Simulation summary

formula & space group & case & method & remark & result & observed \\
\hline
α-WSi$_2$ & - & Sn on the Si site (SnSi), 5.56% Sn doping, +2% biaxial strain in the (001) plane & PBEsol & - & a 3.266 Å; cell length c 7.860 Å; mean distance between the dopant and its 10 nearest neighbours 2.711 Å; change in average atomic volume 1.158 % & - \\
TaNbAsP & Imm2 & (100) surface, 10.1 Å film & PET-MAD-S 1.6 (machine-learned potential) & - & surface formation energy 2.48 J/m2 & - \\
Nb$_2$AsP (010) surface & #44 & t$_{film}$ = 6.9 Å & PBEsol & - & electronic DOS in a window of about ±0.2 eV centered on the Fermi energy 0.658 states/eV per atom & - \\
WO3 & P4/nmm & neutral W interstitial, 32-atom cell, O-rich & PBEsol & - & E$_{form}$ 12.56 eV & - \\
Sc5InN6 & C2/m & - & PBE & - & a 10.62 Å; cell parameter along the b axis 3.216 Å; cell length c 9.088 Å; crystallographic density D$_x$ 5.013 g/cc; nearest-neighbor distance averaged over all atoms 2.233 Å; cell angle beta (conventional cell) 115.3 degrees & - \\
InSb & - & (10$\bar{1}$0)-cut slab, thickness ≈ 12 Å, Bi substituted for the outermost Sb & r2SCAN & - & electron affinity χ 3.64 eV & - \\
KCNS (010) surface & #57 & t$_{film}$ = 13.1 Å & r2SCAN & - & calculated minimum direct band gap 4.686 eV & - \\
petříčekite (CuSe$_2$) & - & (010) slab, t$_{film}$ = 15.3 Å & PBE & doubtful: it includes the strain energy of another functional's geometry & surface formation energy 0.19 J/m2 & - \\
antimonselite (Sb$_2$Se$_3$) & - & two-dimensional (2D) nanosheet, N = 2 layers & rev-vdW-DF2 & - & calculated minimum direct band gap 0.845 eV & bulk Sb2Se3 (Pnma): smallest direct gap 1.22 eV \\
ZrVSi4 & F222 & - & AM05 & - & electronic DOS in a window of about ±0.4 eV centered on the Fermi energy 0.323 states/eV per atom & - \\
Mo$_4$W (010) surface & #69 & t$_{film}$ = 4.4 Å & PBE & - & electronic DOS in a window of about ±0.2 eV centered on the Fermi energy 0.985 states/eV per atom & - \\
SnZn$_2$SiO$_6$ & #146 & - & LDA & - & volume per atom 9.5 Å³/atom & - \\
PdCo & - & (11$\bar{2}$0)-cut slab, thickness ≈ 8 Å, Pt substituted for the outermost Pd & AM05 & - & electronic DOS in a window of about ±0.2 eV centered on the Fermi energy 1.283 states/eV per atom; spin polarization P close to the Fermi level -83.10 %; largest local magnetic moment (spin contribution) 2.046 μB & - \\
SnGe & #186 & - & PBE & doubtful & polycrystalline shear modulus in the Voigt-Reuss-Hill approximation 28.48 GPa; Young's modulus (Voigt–Reuss–Hill average) 70.73 GPa; C$_{11}$ 85.52 GPa; C$_{12}$ 28.35 GPa; C$_{13}$ 20.37 GPa; C$_{33}$ 101.7 GPa & - \\
ZnS (001) surface & #136 & t$_{film}$ = 15.2 Å & PBE+D3(BJ) & - & calculated minimum direct band gap 2.403 eV & bulk ZnS (sphalerite, F-43m): band gap 3.54 eV (298 K) \\
Ga3AlAs2Sb2 & P3m1 & - & PBE & - & bulk modulus B$_0$ 53 GPa & - \\
MoWN$_2$ (11$\bar{2}$0) surface & #156 & t$_{film}$ = 7.3 Å & LDA & - & electronic DOS in a window of about ±0.2 eV centered on the Fermi energy 0.473 states/eV per atom & - \\
eta-Hf$_3$N$_2$ (11$\bar{2}$0) surface & - & t$_{film}$ = 9.6 Å & r2SCAN & - & electronic DOS in a window of about ±0.2 eV centered on the Fermi energy 0.435 states/eV per atom & - \\
Ti$_3$CN$_2$ (10$\bar{1}$0) surface & #164 & t$_{film}$ = 7.8 Å & PBEsol & - & workfunction 3.90 eV & - \\
Ba$_3$Si$_4$ & #136 & Cs on the Ba site (CsBa) (site 2 of 3), sublattice concentration 1/12 & r2SCAN & - & substitutional energy 2.13 eV & - \\
GaAl$_3$Sb$_2$As$_2$ & #35 & - & PBEsol & - & harmonic average of the effective mass of holes over crystal directions 0.140 m₀; polycrystalline shear modulus in the Voigt-Reuss-Hill approximation 33.81 GPa; Young's modulus (Voigt–Reuss–Hill average) 85.63 GPa; highest Γ-point phonon frequency of the simulation cell 353.0 cm⁻¹; mixing energy relative to Al$_3$GaSb$_4$ and Al$_3$GaAs$_4$ in the P$\bar{4}$3m structure 32.60 meV atom⁻¹ & - \\
ScAlN2 & P4/mmm & (110) surface, 6.5 Å film & PBE & - & calculated minimum direct band gap 1.200 eV & - \\
3R-MoSe$_2$ & #160 & two-dimensional (2D) nanosheet, N = 2 layers & PBE0@PBE & doubtful & IP 5.60 eV & - \\
SnHfO$_4$ (001) surface & #14 & t$_{film}$ = 10.7 Å & r2SCAN+rVV10 & - & electron affinity χ 4.00 eV & - \\